DFT results

Formula	Space group	System	Theory	Remark	Result	experiment
SbNbC2	-	2D slab	PBEsol	-	cell parameter a 3.382 Å; average nearest-neighbor distance 2.088 Å; thickness t measured between outermost atomic centres 3.651 Å; minimum distance from Nb to its nearest neighbors 2.018 Å; distance from Nb to its farthest first-shell neighbor 2.102 Å	-
InAl3Sb4	Pmm2	on the lattice of GaAl3Sb4	PBEsol	-	average nearest-neighbor distance 2.684 Å; average In-site bond length (5 nearest neighbors) 2.849 Å	-
trigonal CoHgOSe	P3m1	-	MS2	not the ground state	average DOS within approximately ±0.2 eV of the Fermi level 0.522 states/eV per atom; average vF 4.885 10⁵ m/s; spin polarization ratio near the Fermi energy 15.78 %; maximum local spin moment 2.123 μB	-
orthorhombic ordered Cd0.2Hg0.4Zn0.4Te	Imm2	uniaxially strained by +2.25% along [100]	PET-OMAD-S+D3(BJ) (machine-learned potential)	-	frequency of the lowest Γ-point optical mode (negative values denote imaginary frequencies) 10.90 1/cm	-
tetragonal ordered Cs0.5Rb0.5CuHfN2	I-42m	+1% (001) biaxial strain	PBE	-	E_strain 2.433 meV atom⁻¹; average in-plane normal stress (+ tensile, − compressive) 2.067 GPa	-
tetragonal InAuBa2Cl8	P4mm	under 1 GPa	PBE+D3(BJ)	-	cell parameter a 4.991 Å; lattice constant c 13.30 Å; crystal density 4.361 g/cm3; average nearest-neighbor distance 2.704 Å; minimum distance from Ba to its nearest neighbors 2.972 Å; distance from Ba to its farthest first-shell neighbor 3.549 Å	-
hexagonal SnGaNi6	P-6m2	+3.6% (0001) biaxial strain	PBE	doubtful	average DOS within approximately ±0.2 eV of the Fermi level 0.780 states/eV per atom	-
Fe2GaO4	Imma	+2.4% biaxial strain in the (001) plane	PBE	-	total magnetic moment per atom 0.05 μB/atom	unstrained Fe2GaO4 (spinel, Fd-3m): saturation moment per atom = 0.667 μB (slowly cooled)